## K2MoO4 (Fd-3m), neutral O interstitial, 28-atom cell
HSE06@PBE results
calculated widest gap in the density of states around EF: 5.192 eV
calculated E_LUMO − E_HOMO: 5.192 eV

## A15 V3Ir
r²SCAN results
N(E) within ~0.4 eV of EF: 0.720 states/eV per atom

## ordered Cd0.5Zn0.5TiO3 (R3), gallium substitutional on zinc (GaZn), 1 in 4
GGA-PBEsol results
a-axis lattice constant: 5.164 angstrom
unit-cell parameter c: 14.22 angstrom
average nearest-neighbor distance at the 6-coordinate dopant site: 2.055 angstrom
per-atom volume change ΔV/V0: -0.289 %

## delafossite CuRhO2 (R-3m), (10-10) slab, 5.3 Å film
GGA-PBEsol results
electron work function: 5.03 eV

## ordered Mg0.4Zn0.6O (R3m), nitrogen substitutional on oxygen (NO) (site 4 of 5), 20% N
RPBE results
calculated widest gap in the density of states around EF: 0.409 eV
calculated E_LUMO − E_HOMO: 0.000 eV
experiment: Mg0.4Zn0.6O (alloy, wurtzite, P63mc): optical gap 4.35 eV (film, 298 K, direct-gap plot, excitonic edge, barrier layer, optical transmittance)

## RbTlSnF6 (P3m1), (11-20) slab, 12.4 Å film
HSE results
calculated band gap: 6.20 eV

## Fe4Co (I4/mmm), (001) slab, 21.1 Å film
r2SCAN+rVV10 results
remark: doubtful: it includes the strain energy of another functional's geometry
γ_surf: 2.97 J/m²

## CdTlIn3As4Se (R3m)
GGA-PBE results
ρ: 5.724 g/cc
mean nearest-neighbour (NN) spacing: 2.674 angstrom
a-axis lattice constant: 4.400 angstrom
unit-cell parameter c: 53.98 angstrom
average distance from In to its 4 nearest neighbors: 2.684 angstrom
average distance from Tl to its 4 nearest neighbors: 2.725 angstrom

## YMnSi (P4/nmm)
GGA-PBE results
N(E) within ~0.2 eV of EF: 0.742 states/eV per atom
spin polarisation in the vicinity of the Fermi level: -42.16 %
maximum site-projected spin moment: 2.100 μ_B

## ordered In0.5Ga0.5Se (P-3m1), nanosheet, 1 layer
HSE06@PBE results
remark: doubtful
electron affinity: 4.10 eV

## ordered Zr0.5Ti0.5N (Pmmn), (001) slab, 12.4 Å film
GGA-PBEsol results
calculated band gap: 0.00 eV

## ordered Zr0.5Ti0.5PtSe2Te2, nanosheet
r²SCAN results
mean nearest-neighbour (NN) spacing: 2.575 angstrom
vertical distance between the top and bottom atoms: 3.393 angstrom
a-axis lattice constant: 7.632 angstrom
b: 12.76 angstrom
average distance from Ti to its 8 nearest neighbors: 2.817 angstrom
average distance from Zr to its 8 nearest neighbors: 2.886 angstrom

## MgHgS2 (R3m), neutral S vacancy (next to 3 Hg and 1 Mg), 28-atom cell, from the pure elements
PET-OMat-S (machine-learned potential) results
E_form: 1.56 eV

## NdOI (P4/nmm)
HSE results
calculated band gap: 3.50 eV

## ordered In0.25Al0.75N (Cm), (010) slab, 6.4 Å film
PET-OMAD-S (machine-learned potential) results
γ_surf: 1.88 J/m²

## NbVCO (R3m), (11-20) slab, 4.6 Å film
r²SCAN results
γ_surf: 2.57 J/m²

## CuPt-type In0.5Al0.5P, (11-20) slab, 10.1 Å film
GGA-PBEsol results
remark: doubtful: it includes the strain energy of another functional's geometry
γ_surf: 0.78 J/m²

## Zr4PtPd3Si4 (Pm)
GGA-PBE results
average distance from Si to its 9 nearest neighbors: 2.682 angstrom

## YVO4 (I41/amd), (100) surface, 7.1 Å film
GGA-PBEsol results
electron affinity: 4.25 eV

## WTiO4 (Imm2), (100) slab, 6.0 Å film
r²SCAN results
remark: doubtful: it includes the strain energy of another functional's geometry
γ_surf: 0.52 J/m²

## wurtzite InSb, (10-10) slab, 12.2 Å film
GGA-PBE results
electron affinity: 4.07 eV
experiment: InSb (F-43m): electron affinity 4.72 eV

## ZrSnGe2O8 (P-1)
GGA-PBEsol results
bulk elastic modulus: 235 GPa

## MgZn4O5 (R3m), N substituting for O (site 4 of 5), 6.67% N
GGA-PBEsol results
total magnetization of the cell: 1 μ_B
maximum site-projected spin moment: 0.420 μ_B

## HfZrSi2, (100) film, about 11 Å thick (on the ordered crystal's own axes), with Nb for the outermost Zr
r²SCAN results
N(E) within ~0.2 eV of EF: 0.457 states/eV per atom